Computed values

Within PBEsol, Hf₃ZrO [Pm3̄m] is found to have a Poisson's ratio ν_H in the Hill approximation of 0.271.
Within r²SCAN-L, Bi on the Sn site in SrAg₂SnS₃Se [P1] (substituted fraction x = 1/4) (remark: doubtful: it includes the strain energy of another functional's geometry) is found to have a ΔE_sub of 1.29 eV.
Cd₂Ge₂P₃As [C2] was studied in PBEsol, where its effective mass of electrons equals 0.05 m_e.
ZrNi2Si2 [I4/mmm] was studied in r²SCAN+rVV10, where its density of states within about 0.4 eV of the Fermi energy equals 0.567 states/eV per atom.